Calculations on rhombohedral LiMgPt$_2$Sb$_2$ [R3m] with DFT (r2SCAN) yield an atomic volume of 20.1 Å3/atom.